When the reaction Ir(MeCp)(chd)* → Ir(chd)* + (MeCp)* on Ir(100) (chd: 1,3-cyclohexadiene) is calculated with rev-vdW-DF2 (remark: this method puts whole depositions too far uphill; an adsorbate's ring lies on the surface, and has nearly left its metal), the reaction energy with each species adsorbed separately is -1.13 eV. We ran RPBE//r²SCAN+rVV10 on the reaction N-SiH(NMe2)2* + NH2 → N-SiH(NH2)(NMe2)* + NMe2 (ligand's substitution by a radical; following N-H* + SiH(NMe2)3 → N-SiH(NMe2)2* + HNMe2; the grafted Si is bonded to one NH of the surface) on β-Si<sub>3</sub>N<sub>4</sub> (0001) surface with NH<sub>2</sub> and NH densities of 6.0 and 6.0 nm⁻², respectively (1.50 nm² cell) (remark: not checked against measurements) and found that its reaction energy ΔE, separated reactants → separated products is -1.02 eV, its reaction energy from separated reactants to adsorbed products, before desorption is -0.96 eV and its desorption energy of the gaseous product is -0.06 eV. When *PFO → *PO + *F over Rh(100) is calculated with r²SCAN+rVV10//rev-vdW-DF2 (remark: not checked against measurements), the reaction energy with each species adsorbed separately is 0.02 eV. We ran r²SCAN+rVV10//rev-vdW-DF2 on the elementary step Mo((CH<sub>3</sub>)<sub>3</sub>CN)2(NH<sub>3</sub>)* → Mo((CH<sub>3</sub>)<sub>3</sub>CN)2* + NH<sub>3</sub>* on the Mo/N-terminated β-Mo<sub>2</sub>N(001) surface (remark: this method puts whole depositions too far uphill; the program warned about an electronic state) and found that its reaction energy with each species adsorbed separately is -0.81 eV. When the reaction O-H* + WF6 → O-WF5* + HF (first ligand exchange) on dried amorphous SiO2, with strained, exposed Si and 1.4 free OH per nm² (1.45 nm² cell) is calculated with r²SCAN+rVV10 (remark: not checked against measurements; one patch of a glass that a learned potential made), the overall reaction energy ΔE (isolated reactants → isolated products) is -0.25 eV, the reaction energy from isolated reactants to adsorbed products (before desorption) is -0.79 eV and the desorption energy of the gas-phase product is 0.54 eV. When the bond-breaking step CH<sub>3</sub>OH* → CH<sub>2</sub>OH* + hydrogen adatom on molybdenum (110) with a preadsorbed CO density of 12.5 nm⁻² (1.12 nm² cell) is calculated with r²SCAN+rVV10//rev-vdW-DF2 (remark: not checked against measurements), the reaction energy with each species adsorbed separately is 0.05 eV. When Pt(CH<sub>3</sub>)(cod)* → Pt(CH<sub>3</sub>)* + cod* over the Pt(111) slab (cod: 1,5-cyclooctadiene) is calculated with RPBE//rev-vdW-DF2 (remark: this method puts whole depositions too far uphill), the reaction energy with each species adsorbed separately is 0.20 eV. We ran optB88-vdW//rev-vdW-DF2 on CH<sub>2</sub>C(CH<sub>2</sub>)NH* → CH<sub>2</sub>C(CH<sub>2</sub>)N* + H* on the Al-terminated NiAl(100) surface (remark: not checked against measurements) and found that its reaction energy with each species adsorbed separately is -0.79 eV. We ran r²SCAN+rVV10//rev-vdW-DF2 on the reaction TaCp2* + H* → Ta(Cp)* + CpH* on Si-terminated TaSi2(10-12) (remark: this method puts whole depositions too far uphill) and found that its reaction energy with each species adsorbed separately is -1.37 eV. When the reaction Cu(dmap)2* + H* → Cu(dmap)* + Hdmap* on Al/Cu-terminated η2-CuAl(001) (axes b < c < a) (Hdmap: 1-dimethylamino-2-propanol, dmap: 1-dimethylamino-2-propoxide) is calculated with rev-vdW-DF2 (remark: this method puts whole depositions too far uphill), the reaction energy with each species adsorbed separately is 0.37 eV. When the reaction B-O + H2 → B-H + H-O of one molecule with one B-O bond in borosilicate glass with a 4:15 molar ratio of boron to silicon (model composition Si<sub>30</sub>B<sub>8</sub>O<sub>72</sub>) (at one 1.38 Å bond picked for a low product, with the attacked B bonded to 3 O, and the leaving O to 2 B at an angle of 130° to the bond) is calculated with PBE0-D3(BJ) on r²SCAN+rVV10 geometries (remark: the same calculation in r2SCAN+rVV10 missed its lab check on reaction energies; the glass is a bond-switching model), the product-state energy with the free molecule plus empty glass as the zero of energy (negative = more stable) is 0.31 eV. When the reaction Si-O + HBr → Si-Br + H-O of one molecule with one Si-O bond in amorphous SiOCN with 11% H (modelled as Si40O40N18C10H14) (lowest found in a search over such bonds) is calculated with r²SCAN+rVV10 (remark: this method missed its lab check on reaction energies; the glass is a bond-switching model), the product-state energy with the free molecule plus empty glass as the zero of energy (negative = more stable) is -0.36 eV.